DFT results

crystal & space group & case & functional & remark & result \\
\hline
Si-N bond-breaking reaction in wet etching of silicon nitride by aqueous H$_3$PO$_4$ plus H$_3$O⁺ (cluster model Si(NH$_2$)F$_2$-N(SiH$_3$)$_2$) & - & 3 further explicit waters, etchant at 1 mol/L, its parts already together, associative path & ωB97M-V/SMD//B3LYP-D4 & this method missed its lab check; probably overstates the barrier, as another protonated group would leave first; ωB97M-V's Si-N barriers are far below those from measured etch rates & largest free energy barrier at 25 °C measured from the reactants or any preceding minimum 32.4 kJ mol⁻¹; log10 of the pseudo-first-order Eyring rate constant per bond in s⁻¹ at 25 °C and 1 mol/L preassociated etchant 7.1 \\
elementary step NH$_3$* → NH$_2$* + H* on Ir(111) precovered with 1.2 cyclopentadienyl groups per nm² & - & 1.61 nm² cell & harmonic transition-state theory on rev-vdW-DF2 & this method missed its lab check on clean surfaces' barriers; any barrier to entering the layer is left out & base-10 logarithm of the reaction probability per incident gas molecule at 300 °C, if not blocked by the layer -3.8 \\
amorphous In-Ga-Zn oxide (In:Ga:Zn = 4:2:3) & - & Zn atom (bonded to 4 O; 3.87 Å from the defect) at an O vacancy holding one H (charge -1; as H on metal; the missing O was bonded to 2 In and 2 Zn; nearest metals In at 1.7 Å, In at 2.1 Å, Zn at 2.3 Å, Zn at 2.3 Å and In at 3.2 Å) & r²SCAN & such values missed their lab check; a learned potential made the glass; metals trap two of the electrons, and in HSE06 such forms are almost never as stable as charge +1 & electric quadrupole interaction constant C_Q(⁶⁷Zn) 22.7 MHz; asymmetry parameter η of the electric field gradient tensor 0.60 \\
GaF$_3$ (01-12) facet at its site of sixfold coordination & - & reaction Ga(Me2amd)2* + F* → Ga vacancy + GaF(Me2amd)2(g) (Me2amd = N,N'-dimethylacetamidinate) at a top Ga atom (originally bonded to 6 F), 2.01 nm² cell & rev-vdW-DF2//r2SCAN+rVV10 & not checked against measurements; a state may be metastable & E$_{des}$ of the etch product 4.22 eV \\
hafnon (HfSiO$_4$) & - & Si$_{\mathrm{Hf}}$–Si$_{\mathrm{Hf}}$ pair, charge +3, spin 3/2, about C1 symmetry, nucleus: Si with 4 O at 1.60 to 1.71 Å, part of the defect, 7.06 Å from the atom with the most spin & DD-PBE0 on HSE06 geometries & - & site spin magnetisation (Voronoi-cell integration) 0.000 electrons \\
bare β-Si3N4(0001) & - & Ta atom (bonded to 5 N, and to N of the surface) of intact adsorbed Ta(NMe2)5, coverage 0.67 per nm² & r2SCAN ΔSCF on r2SCAN+rVV10 geometries & its lab check passed, but had no case like this; the surface is metastable, as it has a lower form; its calibration, in a metal, may not carry over; at best metastable, as a reacted form is lower; less sure, as electrons probably drifted into a level that the hole pulls down; less sure for a transition metal in a compound & Ta 4f7/2 core ionization energy (relative to the vacuum level of the surface with no adsorbate, calibrated using one experimental peak) 31.41 eV \\
Si0.5Ge0.5(100)-(2×1), with one H on each dimer atom & - & Si atom (in SiH3; bonded to 3 H, and to Si of the surface) of the adsorbed product of the step Si-H* + SiH3(NiPr2) → Si-SiH3* + HNiPr2, coverage 0.82 per nm² & r2SCAN ΔSCF on r2SCAN+rVV10 geometries & its lab check passed, but had no case like this; one random arrangement of the alloy; the product may have lower forms & Si 2p3/2 core ionization energy (relative to the vacuum level of the surface with no adsorbate, calibrated using one experimental peak) 104.76 eV; Si 2p3/2 chemical shift referenced to the substrate's own Si 2p3/2 line 0.81 eV; Si 2p3/2 CLS in the initial-state approximation, relative to the substrate peak -0.42 eV; final-state contribution to the Si 2p3/2 core-level shift relative to the substrate peak 1.23 eV \\
single-silanol-terminated (101) surface of α-cristobalite SiO$_2$ with a hydroxyl density of 4.9 nm⁻² & - & etch step (*O)3SiF + H2O(g) → (*O)2SiF(OH) + *OH (H2O breaking the Si-O back bond; biaxially strained by +4%), 1.76 nm² cell & RPBE//r2SCAN+rVV10 & r2SCAN+rVV10 missed its lab check on barriers; a higher saddle may lie on the way; the reference surface relaxed to a lower form & intrinsic activation barrier (referenced to the adsorbed reactants) 1.82 eV; transition-state energy relative to the separated reactants 1.42 eV; ΔE‡_rev 0.72 eV \\
amorphous Al$_2$O$_3$ with surface OH, after rearrangement & - & recoil ejection of Al from the surface, kick along the outward normal to the Al atom, which has 4 Al-O bonds to the surface and lies 3.04 Å below the highest atom, 1.11 nm² cell at 0 K, one trajectory after a recoil of 20.33 eV & r2SCAN molecular dynamics & a learned potential made the glass & force pulling the Al atom back toward the surface at 42.95 fs 2.20 eV/Å; force pulling the Al atom back toward the surface at 53.45 fs 1.61 eV/Å; force pulling the Al atom back toward the surface at 64.81 fs 1.03 eV/Å; force pulling the Al atom back toward the surface at 78.26 fs 0.52 eV/Å \\
hydroxylated monoclinic ZrO2(-111), with 4.5 bridging OH per nm² & - & Cl atom (in Cl4Ta; bonded to Ta, and to Zr of the surface; accepting an H bond from O; Cl-Ta 2.47 Å, Cl-surface Zr 2.68 Å) of the adsorbed product of the step O-H* + TaCl5 → O-TaCl4* + HCl, coverage 0.75 per nm² & r2SCAN on r2SCAN+rVV10 geometries & the product may have lower forms & ground-state q$_{Bader}$(Cl) -0.65 e; Bader charge of Cl with the core hole (hole charge included) 0.03 e; ΔN$_{Bader}$ of the adsorbate (core-hole state minus ground state, overestimates charge transfer) 0.21 \\
4H-SiC & - & Be$_{\mathrm{Si}}$–O$_{\mathrm{i}}$ pair, 4H polytype, charge -1, Cs symmetry, local vibrational mode: the 3rd highest of 4, in a phonon gap & r²SCAN & its lab check passed, but had no case like this & mode frequency (harmonic) 710 cm-1; harmonic LVM frequency with the defect's ¹⁶O replaced by ¹⁸O 708 cm-1 \\
NH$_2$/H-terminated AlN(10-10) (one NH$_2$ on each surface Al, one H on each surface N) & - & band of the rock of NH2 bonded to Al (mixed with the Al-N stretch of NH2 bonded to Al; 4 modes per cell) at the reacting site before the step N-H* + Hf(NMe2)4 → N-Hf(NMe2)3* + HNMe2, 0.9 nm² cell & r2SCAN+rVV10 & less sure, as it couples to atoms that were held & proportion of the band due to the named motion 59 % \\
Ga$_7$AlAs$_8$ & F-43m & point defect Cr$_{\mathrm{Ga}}$, an ordered alloy, on the 4a site with 4 As neighbours at a mean 2.46 Å & DD-RSH-CAM & spin-orbit coupling matters here, and is left out; may be too deep; less sure for a partly filled d or f shell; this method missed its lab check & (-/0) charge transition level above the VBM 0.46 eV; (-/0) charge transition level below the CBM 1.25 eV \\
a-InGaZnO$_4$ obtained at a quenching rate of 3 K ps⁻¹ & - & O atom (bonded to 1 In, 1 Ga and 2 Zn at 1.80 to 2.16 Å), defect-free, quenched sample 6 & r2SCAN with semicore states & such values missed their lab check; a learned potential made the glass & ¹⁷O NMR quadrupolar coupling parameter C_Q -2.29 MHz \\
reactant complex of the gas-phase abstraction Co(acac)2 + OH → Co(CH3C(O)CHC(CH2)O)(acac) + H2O & - & quintet; acac: acetylacetonate & ωB97X-D3(BJ) & - & relative entropy at 298 K and 1 bar (vs. separated reactants) -127.9 J/(mol K); Co–O bond length (additional bond between the reactants) 1.99 Å; MBO of the extra Co–O bond between the two reactants 0.52; C–O bond length (additional bond between the reactants) 2.26 Å; MBO of the extra C–O bond between the two reactants 0.32; Hirshfeld charge of the first reactant fragment 0.18 e \\
VN & P-6m2 & vacancy-mediated migration of Ni, on V's site, paired with a vacancy of V & optB86b-vdW on r2SCAN geometries & the same calculation in r2SCAN missed its lab check & E$_a$ for diffusion at constant c$_v$ 1.92 eV \\